MACE-MPA-0 (machine-learned potential) predicts that PdTeSe (Pmn21) has a formation energy per atom of -0.32 eV/atom.